{"compound": "SnInSb", "space_group": "#186", "method": "r²SCAN+D3(BJ)", "formation energy per atom [eV atom⁻¹]": 0.00}
{"compound": "HfZnF6", "space_group": "#148", "method": "DFT (PBEsol)", "remark": "doubtful: two programs disagree under PBEsol", "formation energy per atom [eV atom⁻¹]": -3.22}
{"compound": "Mg5S3SeTe", "space_group": "#44", "method": "DFT-LDA", "formation energy per atom [eV atom⁻¹]": -1.30}
{"compound": "scandium aluminate", "space_group": "#161", "method": "DFT-LDA", "remark": "doubtful: it includes the strain energy of another functional's geometry", "formation energy per atom [eV atom⁻¹]": -3.75}
{"compound": "NiWTi2", "space_group": "#225", "method": "r2SCAN meta-GGA", "formation energy per atom [eV atom⁻¹]": -0.16}
{"compound": "NbTiC", "space_group": "#166", "method": "rev-vdW-DF2", "formation energy per atom [eV atom⁻¹]": -0.61}
{"compound": "HgBa2Ge", "space_group": "#225", "method": "PET-OMAD-S (machine-learned potential)", "formation energy per atom [eV atom⁻¹]": -0.54}
{"compound": "ZnBa2", "space_group": "#38", "method": "MS-B86bl", "formation energy per atom [eV atom⁻¹]": -0.03}